First-principles data

| compound | theory | remark | reaction threshold energy from thermochemistry at 0 K [eV] |
|---|---|---|---|
| gas-phase electron-impact dissociative ionization SbF2Br + e⁻ → Br⁺ + SbF2 + 2e⁻ | PBE0-D3(BJ)//ωB97X-D3(BJ) | not checked against measurements | 14.80 |
| gas-phase dissociative electron attachment e⁻ + CaMe2 → CaMe + CH3⁻ | B2GP-PLYP-D3(BJ)//ωB97X-D3(BJ) | not checked against measurements | 2.06 |